When C2NF3 [R3m] is calculated with HSE06+D3, the theoretical least direct gap is 9.25 eV, the density is 1.55 g/cm³ and the energy above competing phases is 365 meV/atom. When GeTi6 [P-6m2, no. 187] is calculated with PET-OMat, harmonic, on a structure that the potential relaxed and DFT didn't, the lowest optical phonon at Γ (negative if imaginary) by a learned potential is 18 cm⁻¹, the highest phonon at Γ without the LO shift by a learned potential is 305 cm⁻¹, the lowest phonon among the waves that double the cell (negative if imaginary) by a learned potential is 9 cm⁻¹, the most imaginary phonon (negative, or 0 if there is none) by a learned potential is 0 cm⁻¹, the top of the phonon spectrum by a learned potential is 305 cm⁻¹ and the mean phonon frequency by a learned potential is 185 cm⁻¹. We ran r2SCAN+U on Mo3O12Re [P21, no. 4] (no spin) and found that its density is 5.18 g/cm³ and its states at Fermi level is 0.133 per eV per atom. We ran DFT (r2SCAN) on Ag6LiNi4O12 [P2/m, no. 10] and found that its net moment is 0.04 μB per atom.